[ωB97M-V//ωB97X-D3(BJ)] gas-phase dissociation Co(MeCp)(chd)⁺ → Co(MeCp)⁺ + chd, chd: 1,3-cyclohexadiene (remark: not checked against measurements; the double hybrid and the other functionals disagree): dissociation energy at 0 K = 2.74 eV
[optB88-vdW//rev-vdW-DF2] the reaction SiF2I2* → SiFI2* + F* on Co/Si-terminated CoSi2(110) (remark: the same calculation in rev-vdW-DF2 missed its lab check; the path may rise further; only an estimate, as no saddle converged): activation barrier from the adsorbed reactant = 0.08 eV, energy of the transition state relative to the gas-phase reactant = -0.82 eV
[HSE06 on r2SCAN+rVV10 geometries] monolayer Si₂SeTe in the SnS structure, Si and Se on top, Si and Te at the bottom, relaxed from a polar start (remark: not checked against measurements; another form is lower than the polar one): electrostatic potential step (vacuum above minus below) = -0.134 V
[HSE] IGZO (space group P2/m), W_In, Ga and Zn ordered in rows, charge +2, spin 1/2, on the In site with 6 O at a mean 2.19 Å, about Ci symmetry, nucleus: O with 1 W at 2.01 Å, 1 Zn at 2.06 Å and 2 In at 2.22 to 2.24 Å, 2.01 Å from the atom with the most spin, mean of 2 alike (remark: sensitive to the k-mesh): isotropic ¹⁷O hyperfine coupling a = -3.69 MHz, axial ¹⁷O hyperfine coupling b (A∥ = a + 2b) = -5.12 MHz, quadrupole coupling eQVzz/h of ¹⁷O = -0.96 MHz, field-gradient asymmetry η = 0.67, net spin on the atom (in its Voronoi cell) = 0.042 electrons, net p spin on the atom (in its PAW sphere) = 0.011 electrons
[r2SCAN ΔSCF] amorphous Al2O3 between TaN(001) electrodes, Al atom (bonded to 4 O at 1.75 to 1.85 Å; 3.4 Å into the amorphous Al2O3 from the electrode's outer plane) in a stack (remark: atoms' shifts narrowly missed their lab check; one small model of the interface; the stack has a lower, rebuilt form; the shift's zero is unsure by a few tenths of an eV; the frozen core made Al's shifts 12% off in test molecules): core-level Al 2p binding-energy shift (relative to the mean line 3 to 5.5 Å from the metal in the amorphous Al2O3) = 0.21 eV
[RPBE//rev-vdW-DF2] dissociation of adsorbed AlH(CH₃)₂ into adsorbed Al(CH₃)₂ and H on CH₃-precovered Al/Ir-terminated IrAl(110) (7.8 CH₃/nm²), 1.02 nm² cell (remark: the surface itself rearranges; the layer rearranges into a higher form than its reference, and a lower one may exist; any barrier to entering the layer is left out): energy of the transition state relative to the gas-phase reactant = 1.94 eV
[r²SCAN] TiN (space group Fm-3m), ordered alloy with Co on 1 of 8 Ti sites, neutral Ti7CoN8 cell of symmetry Fm-3m, in tension along [100], other stresses relaxed (remark: not checked against measurements; earlier instabilities weren't tested; the pure host has one before its peak): ideal tensile strength (first peak of the true stress) = 32.3 GPa, engineering tensile strain at the peak stress = 15 %, change in the ideal tensile strength from the pure host's = -5.0 %
[HSE] zincblende boron nitride, Be_B–Mg_B pair, charge -1, spin 1/2, about Cs symmetry, nucleus: N with 3 B at 1.53 to 1.54 Å and 1 Be at 1.67 Å, 2.42 Å from the atom with the most spin: principal ¹⁴N hyperfine value (smallest in size) = 5.38 MHz, principal ¹⁴N hyperfine value (middle in size) = 5.46 MHz, principal ¹⁴N hyperfine value (largest in size) = 27.6 MHz, core-polarization part of the isotropic ¹⁴N hyperfine coupling = -7.16 MHz
[r²SCAN] monoclinic zirconia (space group P2₁/c), Ga_Zr–V_O pair, in its lowest form at each charge (remark: one charge would lose its carrier to a band; not checked against measurements): transition level above valence band (+2/+1) = -0.14 eV, pressure coefficient of the transition level's height above the valence band (+2/+1) = 2 meV/GPa, pressure coefficient of the transition level's depth below the conduction band (+2/+1) = -2 meV/GPa
[r2SCAN+rVV10] SiO₂(101) (α-cristobalite, 4.9 single silanols/nm²), loss peak (mostly the bend of OH bonded to Hf and Si) in the infrared difference spectrum (after less before, reacting groups only, field normal to the surface, 20 cm-1 line width) of the step O-HfCl3* + MeOH → O-HfCl2(OMe)* + HCl (earlier: HfCl4 binds at O-H and loses Cl as HCl), 1.6 nm² cell (remark: such values missed their lab check in r2SCAN+rVV10; the product may have lower forms): harmonic wavenumber = 1132 cm-1
[RPBE on rescaled r2SCAN geometries] ditantalum nitride (space group P3̄m1), freestanding NW (wire axis ∥ [101̄0], D = 0.62 nm), 12 atoms per repeat, as Ta8N4 (remark: this method missed its lab check on elements' work functions): work function = 3.63 eV
[RPBE + harmonic transition-state theory on rescaled rev-vdW-DF2 geometries and vibrations] F penetration into NiSi(111) (Ni/Si termination), axes b < a < c, the most weakly bound atom of an adsorbed layer of 5.2 F atoms/nm² (4 per cell), with the others left on the surface, from its most stable site up to 2.15 Å deep to that 2.15 to 4.3 Å deep (remark: not checked against measurements; metastable, as a structure with another adatom moved lies lower): log10 of the rate constant in s⁻¹ (200 °C) = 8.0, log10 of the rate constant in s⁻¹ (300 °C) = 8.9, log10 of the rate constant in s⁻¹ (400 °C) = 9.5